Computed values

orthorhombic bismuth magnesium niobium oxide Bi₄MgNb₂O₁₂ (space group Fmm2, no. 42) was studied in DFT (r2SCAN), where its magnetization M equals 0.00 μB/atom.
BiCl3 (space group R-3c) was studied in r²SCAN+D4, where its magnetization M equals 0.00 μB/atom.
Within DFT (r2SCAN), trigonal ordered Hf₁.₅Zr₀.₅SnC (space group P3m1, no. 156) is found to have a magnetization M of 0.00 μB/atom.
orthorhombic sodium tungsten oxide Na₂W₂O₇ (space group Cmce, no. 64) was studied in r²SCAN+rVV10, where its magnetization M equals 0.00 μB/atom.
Within r²SCAN+D4, tetragonal platinum sulfide PtS (space group P4₂/mmc, no. 131) is found to have a magnetization M of 0.00 μB/atom.
NaVO3 (space group Pc) was studied in DFT (r2SCAN), where its magnetization M equals 0.00 μB/atom.
hexagonal rubidium tin phosphide RbSnP (space group P6₃mc, no. 186) was studied in r²SCAN+rVV10, where its magnetization M equals 0.00 μB/atom.
trigonal barium silver sulfide BaAg₂S₂ (space group P3̄m1, no. 164) was studied in optB86b-vdW, where its magnetization M equals 0.00 μB/atom.
trigonal RaAcIrPt intermetallic (space group P3m1, no. 156) was studied in DFT (PBEsol), where its magnetization M equals 0.00 μB/atom.
hexagonal mercury tungsten sulfide HgW₂S₄ (space group P6̄m2, no. 187) was studied in r²SCAN+rVV10, where its magnetization M equals 0.00 μB/atom.
monoclinic cesium potassium bismuth bromide Cs₂KBiBr₆ (space group P2₁/c, no. 14) was studied in r²SCAN+rVV10, where its magnetization M equals 0.00 μB/atom.
Within optB86b-vdW, Ca4Bi2Te3Br2 (space group P-3m1) is found to have a magnetization M of 0.00 μB/atom.
rhombohedral ordered Mg₂.₅Hg₀.₅In₁.₅Al₀.₅ (space group R3m, no. 160) was studied in DFT (PBE), where its magnetization M equals 0.00 μB/atom.
Within DFT (r2SCAN), hexagonal lithium aluminum silicide Li₆AlSi₂ (space group P6̄m2, no. 187) is found to have a magnetization M of 0.00 μB/atom.
Sm3TaO7 (space group Amm2) was studied in DFT (PBEsol) (remark: 4f moments left out), where its magnetization M equals 0.00 μB/atom.
Na2CdZnF6 (space group P21/c) was studied in DFT (r2SCAN), where its magnetization M equals 0.00 μB/atom.
trigonal CoPtCu₂Au₇O₂ (space group P3m1, no. 156) was studied in r²SCAN+rVV10 (remark: the magnetic order is undecided), where its magnetization M equals 0.00 μB/atom.
Within DFT (r2SCAN), orthorhombic barium copper rhodium nitride Ba₂CuRhN₂ (space group Pmmm, no. 47) is found to have a magnetization M of 0.00 μB/atom.
trigonal GdGeSbO₆ (space group P312, no. 149) was studied in DFT (r2SCAN) (remark: the magnetic order is undecided), where its magnetization M equals 0.78 μB/atom.
HCl (space group P63/m) was studied in r²SCAN+rVV10, where its magnetization M equals 0.00 μB/atom.
trigonal lead indium aluminum selenide PbInAlSe₃ (space group P3m1, no. 156) was studied in optB86b-vdW, where its magnetization M equals 0.00 μB/atom.
trigonal barium silver copper sulfide BaAgCuS₂ (space group P3m1, no. 156) was studied in DFT (r2SCAN), where its magnetization M equals 0.00 μB/atom.
Within r²SCAN+rVV10, LuAlB4 (space group Cmmm) is found to have a magnetization M of 0.00 μB/atom.
tetragonal sodium tungsten sulfide Na₂WS₄ (space group I4̄2m, no. 121) was studied in r²SCAN+rVV10, where its magnetization M equals 0.00 μB/atom.